formula & symmetry & system & method & bulk modulus B0 [GPa] \\
\hline
NaCd2GaSe2S2 & Fmm2 & - & PBEsol & 45 \\
ordered In0.2Al0.8Sb0.4P0.6 & Cm & - & PBEsol & 67 \\
Pd2PtAu intermetallic & P4/mmm & - & PET-OMat-S (machine-learned potential) & 173 \\
Ga2SbN2As & P3m1 & - & PET-MAD-S 1.6 (machine-learned potential) & 85 \\
Ti2ZrZn3 & P4/mmm & - & PBEsol & 123 \\
ordered NaBeSb0.5As0.5 & P-3m1 & 2/2 superlattice & PBEsol & 41 \\
Sc4CuAg3 intermetallic & Im-3m & - & PBEsol & 93 \\
ordered CsVTe0.5S0.5Se2 & P1 & - & MACE-MPA-0 (machine-learned potential) & 10 \\
ScSbSe & I4/mmm & - & PBEsol & 77 \\
La3TlC & Pm-3m & - & PBEsol & 61 \\
strontium calcium silver phosphide (SrCaAgP) & F-43m & - & PBEsol & 48 \\
lead tin oxide (Pb3SnO) & Pm-3m & - & HSE06 & 59 \\
Mg2Hg2RhNi intermetallic & C2 & - & PET-OMat-S (machine-learned potential) & 78 \\
PdCo8 intermetallic & I4/mmm & - & PBEsol & 232 \\
CaAuZn3 intermetallic & I4mm & - & WC & 77 \\
NbW2Mo & Fm-3m & - & PBEsol & 277 \\